Calculated properties

DD-RSH-CAM predicts that Sr2HfPtO6 (space group Fm-3m) (10 GPa) has a calculated E_gap of 5.15 eV.
HSE12 predicts that C9H3Cl2NO2S (space group C2/c) has a calculated direct band gap of 4.050 eV.
HSE predicts that Au3GaSbBi (space group P21/m) has a density of electronic states g(E) within roughly 0.4 eV on either side of the Fermi level of 0.281 states/eV per atom.
AK13 gives FrTlMnF5 (space group Pmmm) a hole effective mass (harmonic mean over directions) of 3.021 mₑ and a maximum atom-resolved spin moment of 3.794 μB.
PET-OMAD-S (machine-learned potential) gives LaCu2Si (space group Cmcm) a lowest optical-branch frequency at the BZ center (negative for an imaginary mode) of 70.19 cm⁻¹.
HSE predicts that tetragonal bilayer strontium ruthenate has a maximum atom-resolved spin moment of 1.510 μB.
rev-vdW-DF2 gives GaBiS (space group C2/m) (under biaxial strain of +0.5% in the (100) plane) a volume per atom of 27.1 Å3/atom.
vdW-DF2 gives Ca2Hg6S5Se3 (space group P3m1) a volume per atom of 32.1 Å3/atom.
r²SCAN gives Zr2NbRh2 (space group Immm) a B_0 of 167 GPa.
r²SCAN gives NiMo (space group Pm-3m) a calculated E_gap of 0.00 eV.
GGA-PBEsol gives Nb5Sn3C (space group P63/mcm) a density of electronic states g(E) within roughly 0.4 eV on either side of the Fermi level of 0.590 states/eV per atom.
rev-vdW-DF2 predicts that TiMoReSe6 (space group Cm) has a density of electronic states g(E) within roughly 0.2 eV on either side of the Fermi level of 0.272 states/eV per atom.
r²SCAN gives RuCu2 (space group P-3m1) an E_form of 0.21 eV per atom.
PET-OMat-S (machine-learned potential) predicts that IrCo4 (space group C2/m) has a G_H of 99.56 GPa, an isotropic Young's modulus in the Voigt–Reuss–Hill (VRH) scheme of 249.8 GPa, a Voigt-Reuss-Hill Poisson ratio ν_VRH of 0.255, a longitudinal wave velocity of the polycrystalline aggregate of 4.996 km/s, a v_t (polycrystal) of 2.865 km/s and a θ_D^el of 417.2 K.
HSE06+D3(BJ) gives copper(II) hexafluorozirconate (space group P-3) a maximum atom-resolved spin moment of 0.859 μB.
mBEEF gives ScAg2Zn (space group Fm-3m) a calculated E_gap of 0.00 eV.